Simulation summary

Within r2SCAN, the hexagonal hafnium gold zinc nitride Hf$_4$AuZnN$_2$(11-20) surface (P-6m2, No. 187) (8.0 Å film) is found to have a γ$_{surf}$ of 1.92 J/m².

Within r2SCAN, a (110)-oriented surface of monoclinic ZrAg$_5$ intermetallic (C2/m, No. 12) (11.0 Å film) is found to have a γ$_{surf}$ of 1.35 J/m².